DFT results

We ran PBEsol on Au4Cu4Ge(0 0 1) surface in I4/mmm (d_slab = 7.5 Å) and found that its surface energy is 1.2 J/m2.
When CaSe2O5(0 0 1) surface in C2/c (d_slab = 13.4 Å) is calculated with HSE06, the surface energy is 0.2 J/m2.
When NbIr4Al5(1 0 1) surface in P4/mmm (d_slab = 8.7 Å) is calculated with SevenNet-l3i5 (machine-learned potential), the surface energy is 2.1 J/m2.
When Ta2Cr(0 0 1) surface in I4/mmm (d_slab = 14.5 Å) is calculated with PBEsol, the surface energy is 2.8 J/m2.
We ran HSE06 on AuCu2Sn4(10-11) surface in R-3m (d_slab = 11.2 Å) (remark: doubtful: it includes the strain energy of another functional's geometry) and found that its surface energy is 0.6 J/m2.
We ran r2SCAN+SOC on Zr6InC(11-20) surface in R-3 (d_slab = 8.5 Å) (remark: doubtful: it includes the strain energy of another functional's geometry) and found that its surface energy is 1.7 J/m2.
When L10 FeNi(1 1 0) surface (d_slab = 10.5 Å) is calculated with PBEsol, the surface energy is 2.8 J/m2.
When CoNi2(0001) surface in P-3m1 (d_slab = 6.0 Å) is calculated with PBEsol+SOC, the surface energy is 2.2 J/m2.
When Hf2NiSi2(0 1 0) surface in C2/m (d_slab = 7.7 Å) is calculated with HSE06 (remark: doubtful: it includes the strain energy of another functional's geometry), the surface energy is 2.6 J/m2.
We ran N12 on the (100) surface of Zn5S3Se2 in Imm2 (5.8 Å film) (remark: doubtful: it includes the strain energy of another functional's geometry) and found that its surface energy is 0.4 J/m2.
We ran r2SCAN+SOC on MgZr3Pt2PdAl2(1 1 0) surface in Amm2 (d_slab = 5.2 Å) (remark: doubtful: it includes the strain energy of another functional's geometry) and found that its surface energy is 1.9 J/m2.
We ran MACE-MPA-0 (machine-learned potential) on CoPt2Ni4(1 0 0) surface in C2/m (d_slab = 8.4 Å) and found that its surface energy is 2.2 J/m2.
We ran PET-OMat-S (machine-learned potential) on In2Ga2P3As(0 1 0) surface in Cm (d_slab = 10.1 Å) and found that its surface energy is 0.5 J/m2.
When LaCu2F6(0 1 0) surface in C2/m (d_slab = 6.1 Å) is calculated with HISS (remark: doubtful: it includes the strain energy of another functional's geometry), the surface energy is 0.3 J/m2.
When MoFe2Pt3(1 1 0) surface in P4/mmm (d_slab = 5.7 Å) is calculated with PBEsol, the surface energy is 2.7 J/m2.
We ran HSE06 on the (10-10) surface of V2Fe in P-3m1 (14.0 Å film) (remark: doubtful: it includes the strain energy of another functional's geometry) and found that its surface energy is 3.5 J/m2.
When Sc5SnBi4(1 1 0) surface in I4/m (d_slab = 13.2 Å) is calculated with HSE06 (remark: doubtful: it includes the strain energy of another functional's geometry), the surface energy is 0.8 J/m2.
When BaPdAlSi2(1 0 0) surface in I-4m2 (d_slab = 8.6 Å) is calculated with r²SCAN, the surface energy is 0.9 J/m2.
When the (010) surface of ScZr4In in Cmmm (21.2 Å film) is calculated with HISS (remark: doubtful: it includes the strain energy of another functional's geometry), the surface energy is 2.3 J/m2.
When the (101) surface of MgSc4Al5 in P4/mmm (6.2 Å film) is calculated with PET-OMAD-S (machine-learned potential), the surface energy is 1.4 J/m2.
When La2PdO2(1 0 1) surface in I4/mmm (d_slab = 11.3 Å) is calculated with PBEsol, the surface energy is 0.6 J/m2.
We ran SevenNet-0 (machine-learned potential) on ZrAg4(0 0 1) surface in Immm (d_slab = 21.8 Å) and found that its surface energy is 1.0 J/m2.
We ran r2SCAN+D3(BJ) on SrTiO3(10-11) surface in R-3 (d_slab = 17.8 Å) and found that its surface energy is 1.0 J/m2.
When the (10-10) surface of AlGeO3 in P-31m (16.8 Å film) is calculated with HSE06, the surface energy is 1.4 J/m2.